1. CuZr2S4 [Fd-3m], (111)-oriented surface: r2SCAN meta-GGA work function 3.84 eV
2. NiAs-type PtSb, (10-11)-oriented surface: r2SCAN meta-GGA work function 4.82 eV
3. MgOsB2 [Pnma], (111)-oriented surface: r2SCAN meta-GGA work function 4.71 eV
4. SrZn2Si2 [I4/mmm], (103)-oriented surface: r2SCAN meta-GGA work function 3.84 eV
5. Y2Ru3Ir [R-3m], (0001)-oriented surface: r2SCAN meta-GGA work function 2.82 eV
6. Sm5Ag2Sb [I4/mcm], (100)-oriented surface: r²SCAN+rVV10 work function 3.13 eV
7. Mo3Sb [Pm-3n], (211)-oriented surface: r2SCAN meta-GGA work function 4.13 eV
8. Ba2LuGaSnO3 [P4/nmm], (102)-oriented surface: r2SCAN meta-GGA work function 2.25 eV
9. CoGe2 [Fm-3m], (331)-oriented surface, NM calculation: r2SCAN meta-GGA work function 4.74 eV
10. ZrZnGe [Pnma], (101)-oriented surface: r2SCAN meta-GGA work function 4.67 eV
11. Ni4Rh [I4/m], (101)-oriented surface: r2SCAN meta-GGA work function 4.53 eV
12. RuPt [P4/mmm], (104)-oriented surface: r2SCAN meta-GGA work function 5.33 eV